{"formula": "CdGa2", "sg": "I4/mmm", "case": "on the lattice of InGa2", "xc": "hybrid DFT (HSE06)", "remark": "doubtful: it relaxed to a cell whose proportions differ from the given one's by over 8%", "bulk modulus [GPa]": 35}
{"formula": "V3MnSe8", "sg": "R-3m, No. 166", "xc": "rev-vdW-DF2", "remark": "not the ground state", "volume [Å³/atom]": 20.4}
{"formula": "Pt2Ni3Pb4", "sg": "P3m1, No. 156", "case": "biaxially strained by -2.25% in the (0001) plane", "xc": "hybrid DFT (HSE06)", "volume [Å³/atom]": 18.3}
{"formula": "SnNi2AuIn2", "sg": "Cmmm, No. 65", "xc": "PET-OMat-S (machine-learned potential)", "energy of formation [eV/atom]": -0.15}
{"formula": "CaMg5Se6", "sg": "C2/m, No. 12", "case": "biaxially strained by +0.8% in the (100) plane", "xc": "DFT (r2SCAN)", "computed smallest direct gap [eV]": 3.117}
{"formula": "Ga2AlB2As5", "sg": "Cm, No. 8", "case": "biaxially strained by +0.5% in the (010) plane", "xc": "MACE-MPA-0 (machine-learned potential)", "volume [Å³/atom]": 19.5}
{"formula": "ReO3-type titanium(III) fluoride", "xc": "PBEsol+SOC", "density of states within about 0.2 eV of the Fermi level [states/eV per atom]": 0.541, "largest spin moment on one atom [μB]": 0.913, "largest orbital moment on one atom, in size [μB]": 0.026}
{"formula": "Mg2PtPd3", "sg": "Cmmm, No. 65", "case": "biaxially strained by +2.25% in the (001) plane", "xc": "HSE12s", "computed band gap [eV]": 0.00}
{"formula": "C4Cl6Ge2O4Ru", "sg": "P2_1/c, No. 14", "case": "4 GPa", "xc": "HSE06+D3", "computed smallest direct gap [eV]": 4.388}
{"formula": "C14H16N2O6", "sg": "P-1", "xc": "rVV10", "remark": "without LO-TO splitting", "top optical phonon [cm-1]": 3515}
{"formula": "MgZn4Se4Te", "sg": "Imm2", "case": "-1.2% biaxial strain in the (001) plane", "xc": "hybrid DFT (HSE06)", "computed smallest direct gap [eV]": 2.203}
{"formula": "PdSn3P4", "sg": "Pc", "xc": "BEEF-vdW", "density of states within about 0.4 eV of the Fermi level [states/eV per atom]": 0.276}